DFT results

Crystal, Space group, Case, Method, Remark, Result
Ba₂In₃Pd₄Zn, "C222, no. 21", "Pd_In (q = 0) defect (4-fold site), 30-atom cell, from the pure elements", BEEF-vdW, doubtful: it includes the strain energy of another functional's geometry, formation energy 0.09 eV
TaTe2, R3m, "sheet, 1 layer", DFT (LDA), -, density of states within about 0.2 eV of the Fermi level 0.963 states/eV per atom
Ag₂CaGa(101̄0), "R3̄m, no. 166", 7.8 Å film, r2SCAN+D3(BJ), -, density of states within about 0.2 eV of the Fermi level 0.539 states/eV per atom
Cd₃SSe₂, "P31m, no. 157", "P_Se defect (site 2 of 2), 1 in 12", DFT-PBEsol, -, computed widest gap near the Fermi level 0.675 eV; computed gap between filled and empty levels 0.000 eV
ZrGa2Al3, C2/c, "(001) surface, 7.8 Å film", r2SCAN+SOC, -, work function 4.18 eV
CdMgTe₅Zn₃(010), "Cm, no. 8", 4.4 Å film, WC, -, electron affinity 2.92 eV
CaH₂N₂Sr₃, "R3̄m, no. 166", -, DFT-PBEsol, doubtful, hole mass (harmonic mean over directions) 3.350 m_e
MgTi2Mo, P4/mmm, -, DFT-PBEsol, -, elastic Debye temperature 340.1 K
CuScY, -, "film with its surfaces parallel to the (110) planes, about 12 Å thick (on the ordered crystal's own axes), with Ag for the outermost Cu", DFT-HSE06, -, work function 3.18 eV
C₂CrO₆Tl, "R3̄, no. 148", "V_C (q = 0) defect, 30-atom cell", r2SCAN+rVV10, -, net spin moment of the cell 5 μB; largest spin moment on one atom 1.504 μB
MnFe3Ni2, P4mm, "(110) surface, 6.0 Å film", DFT-HSE06, doubtful: it includes the strain energy of another functional's geometry, surface energy 1.79 J/m2
Cd₂KNaSb₂(112̄0), "P3̄m1, no. 164", 9.6 Å film, OFR2, -, electron affinity 3.01 eV
Al₃GaPt₄Sr₂, "C222, no. 21", "Ba_Sr defect, 1 in 6", SevenNet-l3i5 (machine-learned potential), -, substitution energy 0.41 eV
As₅Fr₄Sb, "Cm, no. 8", -, DFT-HSE06, -, mean distance from Sb to its 2 nearest neighbours 2.582 Å; mean distance from As to its 2 nearest neighbours 2.419 Å
CoPdTi₂, "P4/mmm, no. 123", -, DFT-r2SCAN, -, lattice constant a 2.893 Å; lattice constant c 6.888 Å; density 7.519 g/cm³; mean distance to the nearest neighbour 2.625 Å; shortest distance between two atoms 2.574 Å
GaIn₇Se₈, "P3m1, no. 156", "In_Se (q = 0) defect (site 7 of 8), 48-atom cell, from the pure elements", rVV10, doubtful, formation energy 2.54 eV